t-hafnium oxide, La_{Hf} defect, 1/8 substitution; PBEsol; net spin moment of the cell 0.999 μB; largest spin moment on one atom 0.086 μB